First-principles data

At the r²SCAN+rVV10 level, the reaction C3H9Si* + H2O → C3H10OSi + H* at a full inhibitor layer of (dimethylamino)trimethylsilane (bound by SiMe3(NMe2) + H* → SiC3H9* + C2H7N; 2.0 per nm²) on β-Si3N4(0001) with 6.0 OH/nm² and 6.0 NH/nm² (A = 1.50 nm² per cell) (remark: the slab has a lower form) shows a Bader charge of the reacting Si atom at the transition state of 3.03 e and a Bader charge of the reacting H atom at the transition state of 0.66 e.
At the PBEsol level, iridium–aluminum divacancy in IrAl in #221 (remark: not checked against measurements; pairs of vacancies form at almost no cost in this crystal) shows a binding energy for Al vacancy and Ir vacancy (isolated defects minus complex) of -0.42 eV.
According to HSE06, an In_Al center in alpha-Al2O3 (charge +1, spin 1/2, about C1 symmetry, nucleus: O with 3 Al at 1.86 to 2.06 Å and 1 In at 2.37 Å, with the most spin) has a smallest-magnitude principal value of the ¹⁷O hyperfine tensor of 36.8 MHz, a ¹⁷O HFC principal value A_ii (second largest in magnitude) of 37.2 MHz, an oxygen-17 hyperfine interaction tensor eigenvalue farthest from zero of -213 MHz and a core contribution to the ¹⁷O Fermi contact term of 70.3 MHz.
According to HSE06 ΔSCF, a Si atom (bonded to 1 H at 1.48 Å and 4 O at 1.69 to 1.79 Å; bonded to the added H; 4.3 Å into the amorphous SiO2 from the interface) at interstitial H (charge -1; 5.2 Å into the amorphous SiO2 from the interface) in a stack of monoclinic HfO2(001) on amorphous SiO2 (remark: atoms' shifts narrowly missed their lab check; one small model of the interface; the frozen core made Si's shifts 12% too large in test molecules) has a core-level shift (CLS) of Si 2p from its mean binding energy inside the pristine (defect-free) amorphous SiO2 of -2.03 eV.
At the LAK on r²SCAN geometries level, an O atom (bonded to 1 In, 2 Ga and 1 Zn; 2.98 Å from the defect) at interstitial H (charge -1; as a hydroxyl; nearest metals Ga at 2.3 Å, Ga at 2.6 Å, In at 2.9 Å, Ga at 2.9 Å and Zn at 3.0 Å) in a-InGaZnO4 obtained at a quenching rate of 270 K ps⁻¹ (remark: such values missed their lab check; a learned potential made the glass; metals trap two of the electrons, and in HSE06 such forms are almost never as stable as charge +1; includes a lasting rearrangement of the glass) shows a ¹⁷O quadrupolar coupling constant C_Q of 2.30 MHz.
At the PBE0-D3(BJ)//ωB97X-D3(BJ) level, SnCl(NH2)2⁻ formation by electron attachment to gas-phase SnCl2(NH2)2 with loss of a neutral chlorine atom (remark: not checked against measurements) shows a reaction threshold energy from thermochemistry at 0 K of 1.07 eV.
According to r²SCAN+rVV10//rev-vdW-DF2, Co(Me-amd) adsorbed on Co/Si-terminated CoSi(100) (Me-amd: N,N'-dimethylacetamidinate) (remark: the same calculation in rev-vdW-DF2 missed its lab check; the energy of spin polarization is rev-vdW-DF2's; the slab's lower magnetic state isn't used) has a ΔE_form (ref. Co(s), CH4(g), NH3(g), H2(g)) of 3.87 eV.
At the PBE0-D3(BJ) level, gaseous V(NH2)4 shows a r(V-N) between the central atom and the ligand of 1.847 Å, an intrinsic atomic orbital (IAO) charge of the central V atom of 1.38 e and a Q_Bader of the central V of 2.02 e.
At the r2SCAN level, the B–vacancy complex in Ir in #225 (B adjacent to 5 Ir) (remark: not checked against measurements) shows an E_b of interstitial B to the vacancy (no ZPE, E_b > 0 for attraction) of 1.11 eV and an E_bind(B_i–vacancy) incl. ZPE (attraction positive) of 1.14 eV.
At the ωB97M-V//ωB97X-D3(BJ) level, the OH⁺ + GeF2(OH) + 2e⁻ fragmentation channel of gas-phase GeF2(OH)2 under electron impact (remark: not checked against measurements) shows a reaction threshold energy from thermochemistry at 0 K of 17.35 eV.
According to PBEsol ΔSCF on r²SCAN+rVV10 geometries, a surface Hf atom (bonded to 6 O, and to O of the adsorbate; 1.3 Å below the adsorbate-free surface's top heavy atom; one of 2 alike) beside intact adsorbed acetic acid on clean monoclinic HfO2(-111) slab (adsorbed at an areal density of 0.76/nm²) (remark: its lab check passed, but had no case like this; at best metastable, as a reacted form is lower; less sure for a transition metal in a compound) has a Hf 4f7/2 relative binding energy (substrate line set to zero) of 0.03 eV.
At the ωB97M-V//ωB97X-D3(BJ) level, gaseous TaF5(PH3) (name: pentafluoro(phosphine)tantalum) (remark: not checked against measurements) shows a vertical ionisation energy (VIE) of 12.00 eV, an adiabatic ionization potential (cation consists of loosely bound fragments) of 9.84 eV, a vertical EA of 0.17 eV, an electron affinity (adiabatic) of 0.90 eV and an anion VDE of 1.75 eV.